Simulation summary

- quartz (silica) in P3221, C–K defect pair (C_Si–K_i), most favourable atomic arrangement for each defect charge: HSE (remark: not checked against measurements) transition level ε(+/0) measured from the VBM 5.09 eV
- beta-gallium(III) oxide, C substitutional on O (CO), Wyckoff letter i, multiplicity 4, bonded to 3 Ga, mean bond length 1.87 Å: DD-RSH-CAM (remark: an unsure finite-size correction; the host's gap may be too wide) transition level ε(6+/4+) measured from the VBM 2.97 eV, transition level ε(6+/4+) measured down from the CBM 2.75 eV
- rhombohedral yttrium oxyfluoride, Cr substitutional on Y (CrY): DD-RSH-CAM (remark: less sure for a partly filled d or f shell; the host's gap may be too wide; this method missed its lab check) transition level ε(2+/+) measured from the VBM 1.48 eV, transition level ε(2+/+) measured down from the CBM 7.04 eV, transition level ε(+/0) measured from the VBM 3.28 eV, transition level ε(+/0) measured down from the CBM 5.24 eV, transition level ε(0/-) measured from the VBM 4.64 eV, transition level ε(0/-) measured down from the CBM 3.88 eV
- N on O's site in amorphous Ga-Zn oxide (Ga:Zn = 5:1), mean over 4 sites with 2 Ga + 1 Zn around the replaced O: HSE (remark: a learned potential made the glass; not checked against measurements, and a related check on crystals missed) transition level ε(+/-) measured from the VBM 1.89 eV
- an extra Ni atom in amorphous SiOₓ with x = 1.5, mean over cells' lowest sites: HSE06 on r2SCAN geometries (remark: not checked against measurements; the glass is a bond-switching model; this method may prefer other sites; inside a band) transition level ε(2+/+) measured from the VBM -0.08 eV
- silicon carbodiimide nitride in Aea2, Cr substitutional on C (CrC): HSE (remark: less sure for a partly filled d or f shell; a charge may not be stable; the carriers may be the host's own; the host's gap may be too narrow; this method missed its lab check) transition level ε(2-/4-) measured from the VBM 5.66 eV, transition level ε(2-/4-) measured down from the CBM 0.12 eV
- cassiterite (tin dioxide), Os substitutional on Sn (OsSn), spin magnetic moments of 2 and 3 μB in charge states +2 and +1, respectively, metastable in charge state +2: r²SCAN (remark: a lower electronic state was found; this method missed its lab check) transition level ε(2+/+) measured from the VBM 0.28 eV, transition level ε(2+/+) measured down from the CBM 1.50 eV
- beta-silicon nitride, C–C defect pair (CSi–CSi), spin magnetic moments of 0 and 1 μB in charge states -2 and -3, respectively, metastable in charge state -2: HSE (remark: it has rearranged away from the named sites; one charge is never the lowest (negative U)) transition level ε(2-/3-) measured from the VBM 3.33 eV, transition level ε(2-/3-) measured down from the CBM 2.44 eV
- rutile germania in P42/mnm, Fe substitutional on Ge (FeGe), spin magnetic moments of 2 and 3 μB in charge states 0 and -1, respectively, metastable in charge state -1: HSE (remark: a lower electronic state was found) transition level ε(0/-) measured from the VBM 1.79 eV, transition level ε(0/-) measured down from the CBM 1.98 eV
- zinc-blende cadmium telluride in F-43m, N substitutional on Te (NTe): r2SCAN+rVV10 with HSE06 band edges + a hydrogenic model with r2SCAN's band mass (remark: spin-orbit coupling matters here, and is left out; this method missed its lab check) transition level ε(0/-) measured from the VBM 0.07 eV, transition level ε(0/-) measured down from the CBM 1.50 eV; vs experimental value: CdTe (F-43m): defect level above the valence band = 56 meV (for N, acceptor, Te site, photoluminescence)
- zinc-blende GaAs in F-43m, Ni on Ga's site, in its lowest form at each charge: r²SCAN (remark: one charge would lose its carrier to a band) transition level ε(-/2-) measured from the VBM 1.06 eV, pressure coefficient of the (-1/-2) transition level relative to the valence band maximum 4 meV/GPa, pressure coefficient of the depth of the (-1/-2) charge transition level below the conduction band edge 107 meV/GPa; vs experimental value: GaAs (F-43m): defect level above the valence band = 0.2 eV (for Ni, acceptor, Ni2+/Ni3+ level, Ga site, Hall effect and photoionization)
- InAl3As4 in P-43m, Ni on Al's site, an ordered alloy: r2SCAN with HSE06 band edges (remark: not converged with the cell's size; less sure for a partly filled d or f shell; a charge may not be stable; this method missed its lab check) transition level ε(+/0) measured from the VBM 0.01 eV, transition level ε(+/0) measured down from the CBM 2.14 eV
- cubic calcium fluoride, Pd in an interstitial position (Pd_i): HSE (remark: a lower state may be missing; less sure for a partly filled d or f shell; the host's gap may be too narrow; this method missed its lab check) transition level ε(2+/+) measured from the VBM 3.13 eV, transition level ε(2+/+) measured down from the CBM 6.32 eV, transition level ε(+/0) measured from the VBM 5.24 eV, transition level ε(+/0) measured down from the CBM 4.20 eV, transition level ε(0/2-) measured from the VBM 7.84 eV, transition level ε(0/2-) measured down from the CBM 1.60 eV
- excess Ge atom in non-crystalline Ta3N5, mean of per-cell minimum-energy sites: r²SCAN (remark: not checked against measurements; a learned potential made the glass; charge or spin leaves the guest in some cells; a charge between them is left out, as it didn't stay on the guest) transition level ε(4+/2+) measured from the VBM 1.23 eV
- ordered In0.25Al0.75P in P-43m, Ge substitutional on Al (GeAl), alloy with an ordered atomic arrangement: DD-RSH-CAM (remark: a lower state may be missing; a charge may not be stable; this method missed its lab check) transition level ε(0/-) measured from the VBM 2.54 eV, transition level ε(0/-) measured down from the CBM 0.01 eV
- IGZO in P2/m, W–O defect pair (W_In–O_i), ordered cation arrangement, at the In site with 6 O nearest neighbours, mean distance 2.19 Å, net magnetization 1 μB in charge state +2 and 0 μB in charge state +1, metastable structure in charge state +2: DD-r2SCAN (remark: one charge is never the lowest (negative U)) transition level ε(2+/+) measured from the VBM 1.13 eV, transition level ε(2+/+) measured down from the CBM 2.95 eV
- bromellite (beryllium oxide), Er substitutional on Be (ErBe): r2SCAN with HSE06 band edges (remark: the host's gap may be too narrow; the carriers may be the host's own; this method missed its lab check; 4f levels left out) transition level ε(+/0) measured from the VBM 8.03 eV, transition level ε(+/0) measured down from the CBM 1.54 eV
- diamond cubic silicon in Fd-3m, Se–Ni defect pair (Se_Si–Ni_i), N↑ − N↓ equivalent to 1 μB at q = +1 and 0 μB at q = 0: HISS (remark: this method missed its lab check) transition level ε(+/0) measured from the VBM 1.08 eV, transition level ε(+/0) measured down from the CBM 0.34 eV
- Zn on the Sn site with a neighbouring S vacancy in a free-standing 1T-SnS2 monolayer: r2SCAN+rVV10 + spin-orbit coupling (remark: the same atoms are lower as another defect; one charge is never the lowest in HSE06 (negative U); an unsure charge correction; such values missed their lab check) transition level ε(2+/+) measured from the VBM 0.21 eV, transition level ε(2+/+) measured down from the CBM 1.74 eV, ε(+2/+1) vs. vacuum -6.90 eV
- ferroelectric LiNbO3 in R3c, Ni on Nb's site: DD-RSH-CAM (remark: less sure for a partly filled d or f shell; an unsure finite-size correction; a charge may not be stable; this method missed its lab check) transition level ε(3-/5-) measured from the VBM 5.64 eV, transition level ε(3-/5-) measured down from the CBM 0.56 eV
- excess Mo atom in non-crystalline TiSi2O6, mean of per-cell minimum-energy sites: PBEsol on r2SCAN geometries (remark: not checked against measurements; a learned potential made the glass; an electronic state is unsure) transition level ε(3+/2+) measured from the VBM 1.22 eV, transition level ε(2+/+) measured from the VBM 1.89 eV
- O at an interstitial site in amorphous In-Ga oxide (In:Ga = 3:1 at. ratio), site whose q = 0 relaxed structure is a peroxide, cation distances 2.11 Å (In) and 2.13 Å (In) for one O, 2.12 Å (In) and 2.14 Å (Ga) for the other: HSE (remark: a learned potential made the glass; not checked against measurements, and a related check on crystals missed; one site in one model; includes a lasting rearrangement of the glass) transition level ε(0/2-) measured from the VBM 1.44 eV
- ordered Ga0.25Al0.75P in P-43m, Mg substitutional on Al (MgAl), alloy with an ordered atomic arrangement: DD-RSH-CAM (remark: not converged with the cell's size; this method missed its lab check) transition level ε(0/-) measured from the VBM 0.14 eV, transition level ε(0/-) measured down from the CBM 2.32 eV
- ferroelectric orthorhombic hafnia, Al substitutional on Hf (AlHf), N↑ − N↓ equivalent to 1 μB at q = 0 and 0 μB at q = -1: DD-r2SCAN (remark: the same atoms are lower as another defect) transition level ε(0/-) measured from the VBM 1.50 eV, transition level ε(0/-) measured down from the CBM 5.38 eV